compound & space group & system & theory & remark & result & expt. \\
\hline
Ni₃PdTe₈ & C2/m & - & DFT-r2SCAN & - & density of states within about 0.4 eV of the Fermi energy 0.491 states/eV per atom & - \\
Ru₄FeAl₃ & P4/mmm & - & r2SCAN+SOC & - & density of states within about 0.4 eV of the Fermi energy 0.609 states/eV per atom; largest single-site spin moment (m_max) 2.765 Bohr magnetons; magnitude of the largest atomic orbital magnetic moment 0.054 Bohr magnetons & - \\
CePd2Zn3 & P6/mmm & on the lattice of CeFe2Zn3 & DFT-r2SCAN & - & density of states within about 0.4 eV of the Fermi energy 1.061 states/eV per atom; spin polarization around the Fermi energy 47.25 %; largest single-site spin moment (m_max) 0.779 Bohr magnetons & - \\
HfZr₂Ni₄As₄ & Pm & - & DFT-r2SCAN & - & density of states within about 0.4 eV of the Fermi energy 0.356 states/eV per atom & - \\
Co₂Ni₃PtGe₆ & Pm & - & DFT-r2SCAN & - & density of states within about 0.4 eV of the Fermi energy 0.324 states/eV per atom & - \\
AgCu₂O₄ & Imma & - & MS0 & - & density of states within about 0.4 eV of the Fermi energy 0.412 states/eV per atom & - \\
TaW3Se8 & Pmm2 & - & r2SCAN+D3(BJ) & - & density of states within about 0.4 eV of the Fermi energy 0.258 states/eV per atom & - \\
Fe₂Co₂Cu₅Au₃ & Cm & biaxially strained by -1% in the (001) plane & DFT-r2SCAN & - & density of states within about 0.4 eV of the Fermi energy 0.526 states/eV per atom; spin polarization around the Fermi energy -48.78 %; largest single-site spin moment (m_max) 3.154 Bohr magnetons; strain energy 0.868 meV/atom; mean in-plane stress σ_∥ (positive = tensile) -1.024 GPa & - \\
NbWMn₄ & P3̄m1 & biaxially strained by +3% in the (0001) plane & DFT-r2SCAN & doubtful: the average over energy may be far from the value at the Fermi level itself, and can even change the other way & density of states within about 0.4 eV of the Fermi energy 1.369 states/eV per atom & - \\
HfTiCo₂B₆ & C2/m & - & OFR2 & - & density of states within about 0.4 eV of the Fermi energy 0.256 states/eV per atom & - \\
Zr₃Hf₅Si₈ & Pm & - & WC & - & density of states within about 0.4 eV of the Fermi energy 0.285 states/eV per atom & - \\
yttrium dodecaboride (YB₁₂) & Fm3̄m & - & DFT (LDA) & - & density of states within about 0.4 eV of the Fermi energy 0.077 states/eV per atom & - \\
dhcp cobalt & P6₃/mmc & FM & DFT (LDA) & - & density of states within about 0.4 eV of the Fermi energy 1.145 states/eV per atom; spin polarization around the Fermi energy -39.28 %; largest single-site spin moment (m_max) 1.602 Bohr magnetons & Co (phase not stated): ordered moment 1.71 μB (for Co, net of 3d and 4s parts, neutron diffraction) \\
Sc₂GeTe & P3m1 & P3m1-type order, 25% pairs of dissimilar atoms & DFT (LDA) & - & density of states within about 0.4 eV of the Fermi energy 0.522 states/eV per atom & - \\
NpNi₂Ge₂ & I4/mmm & - & HLE17 & - & density of states within about 0.4 eV of the Fermi energy 1.036 states/eV per atom; largest single-site spin moment (m_max) 4.281 Bohr magnetons & - \\
Ca₃HfRh₈ & P3m1 & - & DFT-HSE06 & - & density of states within about 0.4 eV of the Fermi energy 0.528 states/eV per atom & - \\